Calculations on the titanium vanadium selenide TiVSe4 in P2/m, no. 10 (scheme: MBD-FI, parts: layers) with HSE06 without dispersion (on r2SCAN+rVV10's structures) yield a HSE06 exfoliation energy without dispersion correction of -2.0 meV/Å^2.
With r2SCAN+rVV10, we obtain for the scandium gallium sulfide ScGaS3 in P31c, no. 159 a magnetic moment of 0.00 μB per atom.
Calculations on the orthorhombic calcium metagermanate perovskite(120) surface with r2SCAN yield a valence band maximum below the vacuum level of 6.85 eV.
With r2SCAN, we obtain for AuSbTe in Pnma a magnetic moment of 0.00 μB per atom.
Calculations on Y5Pd2Au intermetallic in I4/mcm, no. 140 with r2SCAN (remark: the magnetic order is undecided) yield a maximum local magnetic moment of 0.06 μB, a saturation magnetisation μ_0M_s of 0.04 T, a magnitude of the spin polarization at the Fermi level of 2 % and an energy by which FM order is favored over the best competing order of 4 meV per magnetic atom.
Calculations on the sodium niobium telluride NaNbTe2 in P6_3/mmc, no. 194 with r2SCAN+rVV10 yield a formation enthalpy of -0.75 eV/atom.
Calculations on InTh3Te2 in Cmcm with r2SCAN+rVV10 yield a D_calc of 9.59 g/cc, an energy relative to competing phases of 14 meV atom⁻¹, an atomisation energy per atom of 5.38 eV/atom and a Fermi-level density of states of 0.71 per eV per atom.
With r2SCAN, we obtain for the hafnium zirconium oxide Hf3ZrO8 in I-42m, no. 121 a formation enthalpy of -3.74 eV/atom.